DFT results

With RPBE//rev-vdW-DF2, we obtain for CH3O(ads) → HCHO(ads) + H(ads) on the Mo(321) surface a reaction barrier measured from the adsorbed reactant of 0.79 eV.
Calculations on CH3C(O)2CHC(CH3)O(ads) → CH3C(O)2CHC(CH2)O(ads) + H(ads) on the Ru(10-15) surface with rev-vdW-DF2 (remark: this method missed its lab check) yield a reaction barrier measured from the adsorbed reactant of 0.20 eV.